Computed values

Crystal  Symmetry  Method  Result
PtB$_{3}$  I4/mmm  DFT-PBE  net moment 0.00 μB per atom
YScPt$_{2}$  Pmn2$_{1}$  DFT (r2SCAN)  net moment 0.00 μB per atom
TaNbBN  Cmcm  DFT-PBE  volume 11.1 Å³ per atom
Rb$_{2}$RuSF$_{4}$  P4/mmm  HSE06+D3  net moment 0.25 μB per atom
CsTl$_{2}$Br$_{2}$Cl  I4/mmm  hybrid DFT (HSE06)  computed band gap 3.64 eV
Ti$_{3}$AsH  Cmcm  DFT (r2SCAN)  energy of formation -0.72 eV per atom
RuRh2AgZn4  I4/mmm  DFT (r2SCAN)  net moment 0.00 μB per atom
CaSn3I8  R-3m  r²SCAN+rVV10  volume 40.6 Å³ per atom
TlBi$_{2}$Br$_{7}$  P-1  HSEsol  net moment 0.00 μB per atom
NbVC$_{2}$ (10-14)  R-3m  DFT (r2SCAN)  surface energy 1.46 J/m²
BaBeSi$_{2}$O$_{6}$  Cc  DFT (r2SCAN)  density 2.79 g/cm³; energy above competing phases 116 meV/atom; cohesive energy 6.27 eV/atom
Ba2MnTeO6  Fm-3m  hybrid DFT (HSE06)  computed band gap 2.56 eV